Q: What does r2SCAN+rVV10 give for KHg2O2I in P6222?
A: The vibrational Helmholtz energy A$_{vib}$ at 50 K is 35 meV/atom, the vibrational Helmholtz energy A$_{vib}$ at 100 K is 28 meV/atom, the vibrational Helmholtz energy A$_{vib}$ at 200 K is 1 meV/atom, the vibrational Helmholtz energy A$_{vib}$ at 298 K is -36 meV/atom, the vibrational Helmholtz energy A$_{vib}$ at 600 K is -189 meV/atom and the vibrational Helmholtz energy A$_{vib}$ at 1000 K is -449 meV/atom.

Q: What does r2SCAN give for CdCu$_2$S$_3$SeSi in Cm, No. 8?
A: The average on-site harmonic force constant for copper is 59 N/m, the average on-site harmonic force constant for cadmium is 89 N/m, the average on-site harmonic force constant for silicon is 263 N/m, the average on-site harmonic force constant for selenium is 152 N/m and the average on-site harmonic force constant for sulfur is 163 N/m.

Task: estimate the r2SCAN+rVV10 and r2SCAN result for BaP$_2$SrZn in Cmc2$_1$, No. 36.
Answer: effective e$_{33}$ along the optimum direction 1.37 C/m², largest longitudinal piezoelectric charge coefficient 45.9 pC/N, maximum shear piezoelectric response d$_{shear}$ 61.2 pC/N, abs(d$_h$) 12.5 pC/N, maximum longitudinal piezoelectric voltage coefficient 183 mV m/N and highest electromechanical coupling constant K² (thickness mode) 16.5 %

Task: estimate the r2SCAN result for aluminum(III) oxide (Al$_2$O$_3$) in C2/m, No. 12 (at 300 K).
Answer: lattice thermal conductivity κ$_L$ 14 W/m-K, lattice thermal conductivity κ$_l$ in the absence of isotopic disorder 14 W/m-K, lattice thermal conductivity of a polycrystal with 100 nm grains 8.6 W/m-K, lattice thermal diffusivity (D$_{lat}$) 5.7 mm²/s, isochoric heat capacity per unit volume 2.41 MJ/(m³ K) and heat-capacity-weighted anharmonic phonon linewidth as a percentage of frequency 2.2
As measured, Al2O3 (phase not stated) has a thermal conductivity of 36 W/(m K) (alumina).

Task: estimate the r2SCAN+rVV10 result for Sr2ZnP2 in Ibam (remark: without LO-TO splitting).
Answer: highest-frequency Γ mode without LO–TO splitting 298 cm^-1

Q: What does r2SCAN give for BiK$_2$MoO$_8$P in Ibca, No. 73?
A: The position of the strongest infrared absorption band is 928 cm^-1, the integrated IR intensity (strongest peak) is 1482 km/mol, the total infrared absorption intensity is 9193 km/mol and the highest polar longitudinal optical phonon frequency is 1105 cm^-1.

Q: What does r2SCAN + spin-orbit coupling give for holes in ScNiP in Pnma (remark: The undoped crystal's own electrons and holes change the coefficient by 10 μV/K or more up to 10²⁰ per cm³ at 300 K, up to 10²⁰ at 600 K and up to 10²¹ at 900 K, and the second set's often at heavier doping and lower temperature too. Those values, of which some even have their sign reversed, hang on the overlap, and on giving electrons and holes the same relaxation time. r2SCAN can close a real gap. HSE06 gives these bands no gap)?
A: The thermopower at 900 K for a doping level of 1e+18 cm⁻³ is -39 uV/K, the thermopower at 900 K for a doping level of 1e+19 cm⁻³ is -38 uV/K, the thermopower at 900 K for a doping level of 1e+20 cm⁻³ is -24 uV/K and the thermopower at 900 K for a doping level of 1e+21 cm⁻³ is 61 uV/K.

Task: estimate the r2SCAN + spin-orbit coupling result for Ni$_4$Sb$_4$Ti$_2$Zr in I$\bar{4}$2m, No. 121 (remark: The undoped crystal's own electrons and holes change the coefficient by 10 μV/K or more up to 10¹⁸ per cm³ at 600 K and up to 10¹⁹ at 900 K, and the second set's often at heavier doping and lower temperature too. Those values, of which some even have their sign reversed, hang on the gap, and on giving electrons and holes the same relaxation time. HSE06 gives these bands a gap of 0.92 eV).
Answer: intrinsic thermopower at 600 K with a scattering rate proportional to the density of states -534 uV/K and intrinsic thermopower at 900 K with a scattering rate proportional to the density of states -388 uV/K

Q: What does r2SCAN+U give for NiV2Te2O10 in P-1?
A: The average on-site harmonic force constant for nickel is 166 N/m, the average on-site harmonic force constant for vanadium is 559 N/m, the average on-site harmonic force constant for tellurium is 395 N/m and the average on-site harmonic force constant for oxygen is 232 N/m.

Task: estimate the r2SCAN result for NaZnHP2O7 in P-1.
Answer: root-mean-square displacement of oxygen atoms along a at 298 K 0.098 Å, √⟨u_b²⟩ of O at 298 K 0.101 Å and √⟨u_c²⟩ of O at 298 K 0.103 Å

Q: What does r2SCAN give for BaB4O7 in Pnma?
A: The position of the strongest infrared absorption band is 757 cm^-1, the integrated IR intensity (strongest peak) is 1798 km/mol, the total infrared absorption intensity is 12546 km/mol and the highest polar longitudinal optical phonon frequency is 1348 cm^-1.

Task: estimate the PBEsol + spin-orbit coupling result for Ba$_2$O$_4$Ta in I4/mmm, No. 139.
Answer: temperature coefficient of resistance (TCR) at 300 K 0.42 % per K, 77 K resistivity 4.1 μΩ-cm, ρ$_{wire}$ (8 nm, 300 K, best of three axes) 48 μΩ-cm, current-weighted MFP at 300 K 6.9 nm, transport relaxation time τ$_{tr}$ (Drude model, 300 K) 13 fs and Wiedemann–Franz electronic thermal conductivity at 300 K 20 W/m-K

Q: What does r2SCAN+rVV10 give for diyttrium trichloride (Y$_2$Cl$_3$) in C2/m, No. 12 (at 300 K)?
A: The phonon frequency below which 50% of the heat is carried is 57 cm^-1 and the phonon frequency below which 90% of the heat is carried is 125 cm^-1.

Task: estimate the r2SCAN+U and HSE06 result for CoO$_8$SbSr$_4$ in Cmmm, No. 65.
Answer: position of the strongest infrared absorption band 359 cm^-1, integrated IR intensity (strongest peak) 2255 km/mol, total infrared absorption intensity 10523 km/mol and highest polar longitudinal optical phonon frequency 747 cm^-1

Task: estimate the r2SCAN result for Ag$_2$BaS$_4$Sn in I222, No. 23.
Answer: largest electro-optic tensor element r$_{ij}$ 5.21 pm/V, maximum electro-optic figure of merit n³r 71.3 pm/V and max. EO figure of merit n³r/ε$_r$ (ε$_r$ parallel to the field) 6.23 pm/V

Task: estimate the r2SCAN + spin-orbit coupling result for holes in La2Bi2Ti3O12 in I4/mmm.
Answer: thermopower at 600 K for a doping level of 1e+18 cm⁻³ 801 uV/K, thermopower at 600 K for a doping level of 1e+19 cm⁻³ 603 uV/K, thermopower at 600 K for a doping level of 1e+20 cm⁻³ 407 uV/K and thermopower at 600 K for a doping level of 1e+21 cm⁻³ 222 uV/K

Q: What does r2SCAN+U give for FeLi$_4$O$_6$Sb in C2, No. 5?
A: The rms atomic displacement of lithium per Cartesian direction at 298 K is 0.135 Å, the rms atomic displacement of iron per Cartesian direction at 298 K is 0.070 Å, the rms atomic displacement of antimony per Cartesian direction at 298 K is 0.060 Å and the rms atomic displacement of oxygen per Cartesian direction at 298 K is 0.077 Å.

Task: estimate the HSE06 + spin-orbit coupling result for hole carriers in monoclinic zirconium(IV) oxide.
Answer: thermopower at 300 K for a doping level of 1e+18 cm⁻³ 680 uV/K, thermopower at 300 K for a doping level of 1e+19 cm⁻³ 482 uV/K, thermopower at 300 K for a doping level of 1e+20 cm⁻³ 287 uV/K and thermopower at 300 K for a doping level of 1e+21 cm⁻³ 103 uV/K

Q: What does r2SCAN give for NaHSO$_4$·H$_2$O in Cc, No. 9?
A: The average phonon frequency of the Na atoms is 180 cm^-1, the average phonon frequency of the H atoms is 1683 cm^-1, the average phonon frequency of the S atoms is 671 cm^-1 and the average phonon frequency of the O atoms is 474 cm^-1.

Q: What does r2SCAN give for Al$_2$LaZn$_2$ in I4/mmm, No. 139?
A: The electron-phonon coupling strength is 0.28, the relative contribution of the three lowest phonon branches to λ is 31 %, the superconducting critical temperature T$_c$ is 0.00 K, the anisotropic superconducting transition temperature is 0.00 K, the Sommerfeld constant γ including the electron-phonon factor (1 + λ) is 4.5 mJ/(K² mol of formula units) and the N(E$_F$) for both spins is 0.30 per eV per atom.

Task: estimate the r2SCAN+rVV10 result for Ca$_5$In$_2$Sb$_6$ in Pbam, No. 55 (at 300 K).
Answer: lattice contribution to the thermal conductivity along a within one grain of size 100 nm 0.80 W/m-K, lattice thermal conductivity along the b axis within a single 100 nm grain 0.87 W/m-K and c-axis lattice thermal conductivity of a single 100 nm grain 1.5 W/m-K

Q: What does HSE06 + spin-orbit coupling give for n-type conduction in RbSb$_2$ in C2/m, No. 12?
A: The thermopower at 900 K for a doping level of 1e+18 cm⁻³ is -506 uV/K, the thermopower at 900 K for a doping level of 1e+19 cm⁻³ is -474 uV/K, the thermopower at 900 K for a doping level of 1e+20 cm⁻³ is -286 uV/K and the thermopower at 900 K for a doping level of 1e+21 cm⁻³ is -124 uV/K.

Q: What does r2SCAN give for S$_4$Y$_2$Zn thiospinel?
A: The high-frequency relative permittivity is 5.81, the lattice contribution to the static dielectric constant is 8.43, the optical index n is 2.41, the refractive index anisotropy (Δn) is 0.000, the reflectance R (hν < E$_g$) is 0.171 and the α$_{el}$ is 24.3 Å³ per formula unit.

Q: What does r2SCAN + spin-orbit coupling give for electrons in CsAuF6 in R-3 (remark: The electrons are so heavy that they may hop rather than move in bands, which the calculation assumes)?
A: The thermopower at 900 K for a doping level of 1e+18 cm⁻³ is -864 uV/K, the thermopower at 900 K for a doping level of 1e+19 cm⁻³ is -666 uV/K, the thermopower at 900 K for a doping level of 1e+20 cm⁻³ is -467 uV/K and the thermopower at 900 K for a doping level of 1e+21 cm⁻³ is -266 uV/K.